At the r²SCAN+rVV10 level, a (011)-oriented orthorhombic LaYbSe3 surface (No. 63) shows a work function of 6.08 eV.

According to DFT (r2SCAN), a (114)-oriented tetragonal ordered InSb0.5As0.5 surface (No. 115) has an E_surf of 0.47 J m-2.